Simulation summary

Calculations on Pb incorporated on the Sn sublattice (Pb(Sn)) (site 1 of 2) in MoPd12Sn3 (P4/mmm) (1 in 6) with r²SCAN yield a N(E) within ~0.4 eV of EF of 0.420 states/eV per atom, a DOS spin polarization near EF of 29.41 %, a net spin magnetization integrated over the cell of 2.516 Bohr magnetons and a highest spin moment of any atom of 1.159 Bohr magnetons.

Calculations on Cr incorporated on the W sublattice (Cr(W)) in Hf2Ta2WC5 (R-3m) (1 in 4) with r²SCAN (remark: doubtful) yield a N(E) within ~0.4 eV of EF of 0.267 states/eV per atom, a net spin magnetization integrated over the cell of 2.57 Bohr magnetons and a highest spin moment of any atom of 2.410 Bohr magnetons.

With HISS, we obtain for BaAu2GeSn (P4/nmm) a N(E) within ~0.4 eV of EF of 0.358 states/eV per atom.

Calculations on Na incorporated on the Ti sublattice (Na(Ti)) in NiAs-type titanium(II) selenide (P63/mmc) (1 in 18) with HSE yield a N(E) within ~0.4 eV of EF of 0.540 states/eV per atom.

With r²SCAN+SOC, we obtain for a neutral vacancy on the Cu sublattice (V(Cu)) in Ta3Cu (Pm-3n) (32-atom cell) a N(E) within ~0.4 eV of EF of 1.090 states/eV per atom.

Calculations on CV2 (P-3m1) with SCAN yield a N(E) within ~0.4 eV of EF of 0.519 states/eV per atom.

Calculations on Y4IrSi7 (P-6m2) (middle pair) with r²SCAN (remark: doubtful) yield a N(E) within ~0.4 eV of EF of 0.335 states/eV per atom.

Calculations on Zr incorporated on the Ta sublattice (Zr(Ta)) in Ta3W5 (Im-3m) (1 in 12) with r²SCAN+SOC yield a N(E) within ~0.4 eV of EF of 0.612 states/eV per atom.

Calculations on a neutral interstitial B atom (B(i)) in HfTa5C5 (C2/m) (33-atom cell) with r²SCAN yield a N(E) within ~0.4 eV of EF of 0.284 states/eV per atom.

With r²SCAN+D3(BJ)-ATM, we obtain for a neutral Ga interstitial (Ga(i)) in La2GaAl7 (P4mm) (30-atom cell) a N(E) within ~0.4 eV of EF of 0.452 states/eV per atom.

Calculations on neutral vanadium on the Ga site in V6Ga2C (I4/mmm) (36-atom cell) with LDA (remark: doubtful: the average over energy may be far from the value at the Fermi level itself, and can even change the other way) yield a N(E) within ~0.4 eV of EF of 0.842 states/eV per atom.

Calculations on Y8GaP3Se4 (R-3m) with SOGGA yield a N(E) within ~0.4 eV of EF of 0.307 states/eV per atom.

Calculations on Ga incorporated on the Al sublattice (Ga(Al)) (next to 8 Al, 1 Cu, 2 Ti and 1 W) in Ti2WCuAl8 (Amm2) (1 in 24) with r²SCAN+rVV10 yield a N(E) within ~0.4 eV of EF of 0.401 states/eV per atom.

With GGA-PBEsol, we obtain for a neutral vacancy on the Al sublattice (V(Al)) (next to 10 Al and 2 Cr) in CrAl8 (I4/mmm) (27-atom cell) a N(E) within ~0.4 eV of EF of 0.527 states/eV per atom and a highest spin moment of any atom of 1.974 Bohr magnetons.

With HSE, we obtain for Li incorporated on the Zn sublattice (Li(Zn)) in Mg5ZnGa2 (P63/mmc) (1 in 6) a N(E) within ~0.4 eV of EF of 0.247 states/eV per atom.

Calculations on HfPd4In3 (I4/mmm) with r²SCAN (remark: doubtful: the k-mesh, or the interpolation on it, may be too coarse) yield a N(E) within ~0.4 eV of EF of 0.306 states/eV per atom.

With WC, we obtain for ScAu4Zn3 (P4/mmm) a N(E) within ~0.4 eV of EF of 0.360 states/eV per atom.

With SOGGA, we obtain for neutral Ni on the Ag site (Ni(Ag)) in NiAgAl2 (P4/mmm) (32-atom cell) a N(E) within ~0.4 eV of EF of 0.304 states/eV per atom.

With r²SCAN+D3(BJ), we obtain for Sb substituting for Si (next to 5 Si, 4 V and 1 W) in VW2MoSi8 (P4/mmm) (1 in 32) a N(E) within ~0.4 eV of EF of 0.198 states/eV per atom.

Calculations on AuSbTe2 (Cmmm) with SG4 yield a N(E) within ~0.4 eV of EF of 0.486 states/eV per atom.

With r²SCAN, we obtain for Cl incorporated on the Te sublattice (Cl(Te)) in Sc2TeSe (P63/mmc) (1 in 8) a N(E) within ~0.4 eV of EF of 0.506 states/eV per atom.

With r²SCAN, we obtain for Pd18Tl2In25 (R3m) (far pair) a N(E) within ~0.4 eV of EF of 0.260 states/eV per atom and a pair association energy (negative favors association) of 0.008 eV.

With LDA, we obtain for neutral Cu on the Al site (Cu(Al)) (next to 2 Al, 4 Cu and 6 Ta) in Ta3WCu4Al4 (Cm) (36-atom cell) (remark: doubtful: the average over energy may be far from the value at the Fermi level itself, and can even change the other way) a N(E) within ~0.4 eV of EF of 0.559 states/eV per atom.

Calculations on a neutral vacancy on the C sublattice (v(C)) (next to 2 Ti and 4 V) in TiVC (I-4m2) (30-atom cell) with r²SCAN+D3(BJ)-ATM (remark: doubtful: the average over energy may be far from the value at the Fermi level itself, and can even change the other way) yield a N(E) within ~0.4 eV of EF of 0.635 states/eV per atom.